Simulation summary

crystal; theory; remark; result; lab value
Mo contact to Si(110); r2SCAN with HSE06 band edges; -; "Ec − EF at the interface 0.43 eV; EF − Ev at the interface 0.68 eV"; Mo on Si: Schottky barrier for electrons = 0.68 eV (300 K), Schottky barrier for holes = 0.42 eV (p-type diffused guard ring, heavily doped)
NiSb2(010)/Mg3Nb6O11(11-20); r2SCAN+rVV10 with HSE06 band edges; this method failed a lab check: a barrier's change between two metals on one substrate; "Ec − EF at the interface 0.51 eV; EF − Ev at the interface 0.67 eV"; -
a-Ta0.9Si0.1O2.45 on an InGaAs2 substrate; r2SCAN with hybrid band edges; "a learned potential made the glass; this method failed its lab check"; "conduction-edge offset (insulator minus the semiconductor) 1.94 eV; valence-edge offset (barrier for holes from the semiconductor into the insulator) 3.328 eV"; -
monolayer W0.75Mo0.25Te2 stacked on monolayer HfSSe; r2SCAN+rVV10; unreliable, as it has next to no gap; "binding energy Eb 15.77 meV/Å²; interfacial distance 3.666 Å; interface dipole -0.15 eV"; -